{"compound": "CaIrGe3", "space_group": "I4mm", "method": "r²SCAN", "L*": 77, "a*": 7, "CIELAB b*": 4, "CIELAB chroma C*": 9}
{"compound": "HfScGe", "space_group": "#129", "method": "r²SCAN", "L*": 77, "a*": -2, "CIELAB b*": -1, "CIELAB chroma C*": 2}
{"compound": "InIr4Sr2Ge3", "space_group": "#115", "method": "r²SCAN", "L*": 78, "a*": 1, "CIELAB b*": 2, "CIELAB chroma C*": 2}
{"compound": "La4SiTe2S", "space_group": "#10", "method": "r2SCAN+rVV10", "L*": 58, "a*": 1, "CIELAB b*": -4, "CIELAB chroma C*": 4}
{"compound": "CoMnTi4", "space_group": "#123", "method": "r²SCAN", "L*": 79, "a*": -1, "CIELAB b*": 4, "CIELAB chroma C*": 4}
{"compound": "GaZnAuPd", "space_group": "#216", "method": "r²SCAN", "L*": 73, "a*": 19, "CIELAB b*": 1, "CIELAB chroma C*": 19}
{"compound": "IrRu5Tc2", "space_group": "#38", "method": "r²SCAN", "L*": 86, "a*": -2, "CIELAB b*": -3, "CIELAB chroma C*": 3}
{"compound": "Ag2Sr2Ba", "space_group": "#127", "method": "r²SCAN", "L*": 83, "a*": -2, "CIELAB b*": 3, "CIELAB chroma C*": 4}